{"formula": "Mn₅Si", "sg": "No. 65", "xc": "WC", "density of states within about 0.2 eV of the Fermi level [states/eV per atom]": 1.209, "spin polarisation near the Fermi level [%]": 39.69, "largest spin moment on one atom [μB]": 2.103}
{"formula": "α-Cu₄Ti", "xc": "mBEEF", "density of states within about 0.2 eV of the Fermi level [states/eV per atom]": 0.477}
{"formula": "RhRu₂", "sg": "No. 15", "case": "on the lattice of Ru2Ni", "xc": "hybrid DFT (HSE06)", "density of states within about 0.2 eV of the Fermi level [states/eV per atom]": 0.586}
{"formula": "CdGaAsTe", "sg": "R3m", "xc": "DFT (r2SCAN)", "density of states within about 0.2 eV of the Fermi level [states/eV per atom]": 0.035}
{"formula": "NbZrHf₂N₄", "sg": "No. 99", "xc": "DFT (r2SCAN)", "density of states within about 0.2 eV of the Fermi level [states/eV per atom]": 0.341}
{"formula": "RhRuZrAg", "sg": "No. 216", "case": "on the lattice of MgZrRuRh", "xc": "WC", "density of states within about 0.2 eV of the Fermi level [states/eV per atom]": 1.123, "mean Fermi velocity [10⁵ m/s]": 2.504}
{"formula": "SnIn₂Pt₂", "sg": "No. 164", "xc": "DFT-PBEsol", "density of states within about 0.2 eV of the Fermi level [states/eV per atom]": 0.293, "Drude plasma energy (mean over directions) [eV]": 4.688, "Drude plasma energy (in the basal plane) [eV]": 5.312, "Drude plasma energy (along c) [eV]": 3.083, "resistivity times mean free path, ρλ (mean over directions) [10⁻¹⁶ Ω m²]": 19.75, "resistivity times mean free path, ρλ (in the basal plane) [10⁻¹⁶ Ω m²]": 15.64}
{"formula": "LiY₂Sb₄", "sg": "No. 115", "xc": "DFT-PBEsol", "density of states within about 0.2 eV of the Fermi level [states/eV per atom]": 0.361, "shear modulus (Hill average) [GPa]": 29.65, "Young's modulus (Hill average) [GPa]": 76.47, "elastic constant C11 [GPa]": 105.7, "elastic constant C12 [GPa]": 65.29, "elastic constant C13 [GPa]": 35.78}
{"formula": "YMg₃", "sg": "No. 221", "xc": "optB88-vdW", "density of states within about 0.2 eV of the Fermi level [states/eV per atom]": 0.919, "mean Fermi velocity [10⁵ m/s]": 4.414}
{"formula": "Sn3TeS2Se3", "sg": "P3m1", "case": "on the lattice of Pt3TeS2Se3", "xc": "r2SCAN+rVV10", "density of states within about 0.2 eV of the Fermi level [states/eV per atom]": 0.138}
{"formula": "Mo4Cu3Pt", "sg": "Cmm2", "xc": "r2SCAN+SOC", "density of states within about 0.2 eV of the Fermi level [states/eV per atom]": 0.609}
{"formula": "Ni₃Si", "sg": "No. 194", "xc": "DFT-PBEsol", "density of states within about 0.2 eV of the Fermi level [states/eV per atom]": 0.617, "energy relative to the Pm-3m structure [meV/atom]": 31.82}
{"formula": "CoAlGe", "sg": "P4/nmm", "case": "+2% biaxial strain in the (110) plane, other dimensions held", "xc": "DFT (LDA)", "density of states within about 0.2 eV of the Fermi level [states/eV per atom]": 0.515, "spin polarisation near the Fermi level [%]": 13.69, "largest spin moment on one atom [μB]": 0.435}
{"formula": "VScN₂", "sg": "No. 166", "xc": "DFT (r2SCAN)", "density of states within about 0.2 eV of the Fermi level [states/eV per atom]": 0.455, "mean Fermi velocity [10⁵ m/s]": 3.452, "Drude plasma energy (mean over directions) [eV]": 4.112, "Drude plasma energy (in the basal plane) [eV]": 4.524, "Drude plasma energy (along c) [eV]": 3.129, "resistivity times mean free path, ρλ (mean over directions) [10⁻¹⁶ Ω m²]": 11.53}
{"formula": "Sn₂WS₂Se₄", "sg": "No. 156", "xc": "rev-vdW-DF2", "density of states within about 0.2 eV of the Fermi level [states/eV per atom]": 0.267}
{"formula": "Ta2WTiC4", "sg": "Cmmm", "xc": "DFT-PBEsol", "density of states within about 0.2 eV of the Fermi level [states/eV per atom]": 0.311, "shear modulus (Hill average) [GPa]": 228.1, "Young's modulus (Hill average) [GPa]": 558.1, "Poisson's ratio (Hill average)": 0.223, "longitudinal speed of sound in a polycrystal [km/s]": 7.108, "transverse speed of sound in a polycrystal [km/s]": 4.242}